Calculated properties

[PBEsol] BaSrHf2O6 (Pmm2), at 3 GPa (remark: doubtful): hole effective mass (harmonic mean over directions) = 1.199 m0
[EAM (force field)] Mg3PdAu8 (P-4m2, No. 115): polycrystalline shear modulus in the Voigt-Reuss-Hill approximation = 31.99 GPa, Hill Young's modulus EH = 88.21 GPa, elastic modulus C11 = 166.3 GPa, elastic modulus C12 = 90.95 GPa, elastic modulus C13 = 105.2 GPa, elastic modulus C33 = 156.3 GPa
[PBEsol] Co2PtPd2Si5 (P4mm, No. 99): average volume per atom = 12.5 Å3/atom
[LDA] WC (Fm-3m), -1.5% biaxial strain in the (110) plane, other dimensions held: DOS near EF (about ±0.2 eV) = 0.504 states/eV per atom